- amorphous In-Ga-Zn oxide (In:Ga:Zn = 4:2:3), O atom (bonded to 1 Ga and 2 Zn; 3.77 Å from the defect) at interstitial H (charge +1; as a hydroxyl; nearest metals In at 2.6 Å, In at 2.7 Å, Zn at 2.9 Å, In at 3.2 Å and In at 3.3 Å): DFT-r2SCAN (remark: such values missed their lab check; a learned potential made the glass) quadrupole coupling C_Q of ¹⁷O 4.39 MHz, field-gradient asymmetry η 0.38
- diamond cubic Si [#227], substitutional C adjacent to substitutional As, overall spin moment 1 μB when the defect charge is 0, 0 μB when it is -1: HISS + one-dimensional multiphonon theory with HSE06 coupling (remark: the pair isn't bound at some charges; such values missed their lab check badly, and real capture can be far faster) direct multiphonon capture cross-section at 300 K (electron capture at charge 0) 1.2e-14 cm²
- CH3CCH2 adsorbate on Ni-terminated δ-Ni2Si(100) (lattice axes b < a < c): rev-vdW-DF2 net Bader charge on the adsorbate -0.74 e, work function change on adsorption (one adsorbate per 1.05 nm²) -0.33 eV, highest harmonic wavenumber of the adsorbate 3052 cm-1
- single F-for-O substitution in an amorphous oxide with cation composition In:Ga:Zn = 2:1:2, O site, original bond lengths 1.80 Å (Ga), 1.96 Å (Zn), 2.10 Å (In): DFT-r2SCAN (remark: a learned potential made the glass; not checked against measurements; one site in one model; in a larger cell the conduction band may take its electrons) transition level below conduction band (+1/-1) -0.98 eV